Calculated properties

compound  symmetry  system  theory  remark  result
amorphous InGaZnO4 with 6.9 OH/nm²  -  band of the O-H stretch of hydrogen-bonded OH bonded to Ga and In (one mode per cell) at the reacting site before the step O-GaMe2* + H2O → O-GaMe(OH)* + CH4 (earlier: GaMe3 binds at O-H and loses Me as CH4), A_cell = 1.2 nm²  DFT-PBEsol  such values missed their lab check in r2SCAN+rVV10; one small patch, and a learned potential made the glass; noisy force constants  ν̃_harm 3145 cm-1
bare Mo(110)  -  band of the antisymmetric N-H stretch of NH2 bonded to two Mo (one mode per cell) at the reacting site before the step NH2* → NH* + H* (earlier: NH2 is adsorbed alone), 1.1 nm² cell  rev-vdW-DF2  such values missed their lab check in r2SCAN+rVV10  ν̃_harm 3386 cm-1
α-cristobalite SiO2(101) with a single-silanol density of 4.9 nm⁻²  -  loss peak (mostly the O-H stretch of hydrogen-bonded OH2 bonded to Mg) in the infrared difference spectrum (after less before, reacting groups only, field normal to the surface, 20 cm-1 line width) of the step Mg-O-H* + HfCl4 → Mg-O-HfCl3* + HCl (earlier: MgCp2 binds at O-H and loses Cp as CpH, then H2O replaces the grafted group's Cp with OH, releasing CpH), A_cell = 1.6 nm²  r2SCAN+rVV10  such values missed their lab check in r2SCAN+rVV10; other bonds also changed, which the equation doesn't show; the product may have lower forms  ν̃_harm 3255 cm-1
zinc-blende SiGe  F-43m  Sb on Si's site next to interstitial F, an ordered alloy, charge 0, Cs symmetry, local vibrational mode: the 2nd highest of 5 found about its light atoms, mostly of atoms other than the defect's F  PBEsol at r2SCAN's lattice  the defect has a further local mode, which wasn't calculated  harmonic frequency calculated in the 64-atom host supercell with one k-point 417 cm-1
H-covered Si(001)-2×1  -  band of the bend of GeH bonded to B, Ge and two Si (mixed with the Ge-B stretch of BH2 bonded to two Ge; 2 modes per cell) at the reacting site after the step BH3(g) + H* → BH2* + H2(g) (at a surface Ge atom next to Ge), 2.4 nm² cell  DFT-PBEsol  the product may have lower forms  ω_harm (intensity-weighted mean) 521 cm-1
β-Si3N4(10-10) with 4.5 NH2 and 4.5 NH per nm²  -  band of the antisymmetric N-H stretch of hydrogen-bonded NH2 bonded to Si (one mode per cell) at the reacting site after the step N-H* + HfCl4 → N-HfCl3* + HCl, 1.3 nm² cell  r2SCAN+rVV10  such values missed their lab check in r2SCAN+rVV10; the product may have lower forms  ν̃_harm 3538 cm-1; ω_harm (D in place of H) 2606 cm-1
GaAs(110), with one OH on each top Ga and one H on each top As  -  band of the torsion of OH bonded to Ga (the 2nd highest in wavenumber of 3 such; one mode per cell) at the reacting site after the step O-H* + MoO2Cl2 → O-MoO2Cl* + HCl, 1.4 nm² cell  r2SCAN+rVV10  the product may have lower forms  ν̃_harm 398 cm-1; ω_harm (D in place of H) 288 cm-1
bare (111)-oriented Rh  -  band of the symmetric Rh-F stretch of F bonded to three Rh (one mode per cell) at the reacting site before the step F* + H* → HF (earlier: HF dissociates at a bond to H), A_cell = 1.0 nm²  DFT-PBEsol  such values missed their lab check in r2SCAN+rVV10  ν̃_harm 359 cm-1
cubic Y2O3  #206  nitrogen incorporated on the oxygen sublattice paired with nitrogen incorporated on the oxygen sublattice, charge +4, C1 symmetry, local vibrational mode: the only one, mainly a stretch of N-N  HSE06 at r2SCAN's lattice  its lab check passed, but had no case like this  ν_harm 2331 cm-1
bare (111)-oriented Ir  -  band of the symmetric Ir-O stretch of OH bonded to two Ir (one mode per cell) at the reacting site after the step H2O → OH* + H* (H2O dissociates at a bond to H), A_cell = 1.0 nm²  r2SCAN+rVV10  such values missed their lab check in r2SCAN+rVV10; the product may have lower forms  ν̃_harm 443 cm-1; ω_harm (D in place of H) 436 cm-1
bare (111)-oriented Al  -  band of the symmetric Mo-O stretch of O bonded to Al and Mo (one mode per cell) at the reacting site after the step MoO2Cl2 → MoO2Cl* + Cl*, A_cell = 1.1 nm²  r2SCAN+rVV10  such values missed their lab check in r2SCAN+rVV10; the product may have lower forms  ν̃_harm 679 cm-1
zinc-blende GaSb  F-43m  vacancy of Sb next to interstitial H, charge 0, Cs symmetry, local vibrational mode: the 2nd highest of 3, a bend or wag of H across its bond to Ga  PBEsol at r2SCAN's lattice  -  harmonic frequency calculated in the 64-atom host supercell with one k-point 464 cm-1
bare Ru(0001)  -  band of the in-plane vibration of H bonded to three Ru (the higher in wavenumber of 2 such; one mode per cell) at the reacting site after the step NMe2* → MeN=CH2* + H* (earlier: NMe2 is adsorbed alone), 1.0 nm² cell  r2SCAN+rVV10  such values missed their lab check in r2SCAN+rVV10; the product may have lower forms  ν̃_harm 866 cm-1; ω_harm (D in place of H) 614 cm-1
hydroxylated α-Al2O3(0001) (15.3 bridging OH/nm²)  -  band of the Hf-Cl stretch of Cl bonded to Hf (one mode per cell) at the reacting site before the step O-H* + (O)2HfCl2* → (O)3HfCl* + HCl (earlier: HfCl4 binds at O-H and loses Cl as HCl, then the grafted group loses Cl as HCl to another O-H), A_cell = 1.4 nm²  DFT-PBEsol  such values missed their lab check in r2SCAN+rVV10; less sure, as it couples to atoms that were held  ν̃_harm 327 cm-1
wurtzite AlN  P63mc  Be on Al's site next to O on N's site, charge 0, Cs symmetry, local vibrational mode: the only one, in a phonon gap  PBEsol at r2SCAN's lattice  its lab check passed, but had no case like this  ν_harm 583 cm-1
wurtzite GaN  #186  scandium incorporated on the gallium sublattice paired with beryllium incorporated on the gallium sublattice, charge 0, Cs symmetry, local vibrational mode: the highest of 5  HSE06 at r2SCAN's lattice  -  ν_harm 817 cm-1
clean (0001) facet of hexagonal La2O3  -  band of the antisymmetric La-O stretch of O bonded to three La and Si (2 modes per cell) at the reacting site after the step SiMe3(NMe2) → SiMe3* + NMe2*, A_cell = 1.2 nm²  DFT-PBEsol  such values missed their lab check in r2SCAN+rVV10; the product may have lower forms; less sure, as it couples to atoms that were held  ω_harm (intensity-weighted mean) 333 cm-1
3C-GaP  -  hydrogen interstitial paired with a hydrogen interstitial, charge 0, D2d symmetry, local vibrational mode: the highest of 3, mainly a stretch of H-H  RPBE at r2SCAN's lattice  -  harmonic frequency calculated in the 64-atom host supercell with one k-point 4028 cm-1
O-terminated TiN(111) (a full O layer at the next N sites) with H on 1/3 of the O atoms  -  band of the symmetric C-H stretch of CH3 bonded to Si (3 modes per cell) at the reacting site after the step O-H* + SiMe3(NMe2) → O-SiMe3* + HNMe2, A_cell = 0.9 nm²  rev-vdW-DF2  such values missed their lab check in r2SCAN+rVV10; an idealized termination; the product may have lower forms  ω_harm (intensity-weighted mean) 2934 cm-1
hydroxylated m-HfO2(-111) surface (OH coverage: 2.3 nm⁻² terminal, 2.3 nm⁻² bridging)  -  band of the Hf-F stretch of F bonded to Hf and Mo (mixed with the skeletal bend at Mo bonded to five F and two O; Hf-O stretch of OH bonded to two Hf; the lower in wavenumber of 2 such; one mode per cell) at the reacting site before the step O-MoF5* + H2O → O-MoF4(OH)* + HF (earlier: MoF6 binds at O-H and loses F as HF), A_cell = 1.3 nm²  DFT-PBEsol  such values missed their lab check in r2SCAN+rVV10; other bonds also changed, which the equation doesn't show; less sure, as it couples to atoms that were held  ν̃_harm 402 cm-1
CuAu-I ordered In0.5Ga0.5As  -  arsenic monovacancy paired with beryllium incorporated on the gallium sublattice, In and Ga in alternate (001) planes (the real alloy is mostly random), charge 0, Cs symmetry, local vibrational mode: the 3rd highest of 3  PBEsol at r2SCAN's lattice  -  harmonic frequency calculated in the 64-atom host supercell with one k-point 281 cm-1
alpha-quartz GeO2  -  yttrium incorporated on the germanium sublattice paired with phosphorus incorporated on the germanium sublattice, charge 0, C1 symmetry, local vibrational mode: the 6th highest of 9, in a phonon gap  DFT-r2SCAN  its lab check passed, but had no case like this  ν_harm 660 cm-1; harmonic vibrational frequency with ¹⁸O substituted for ¹⁶O at an O site 1.56 Å from the defect P atom 648 cm-1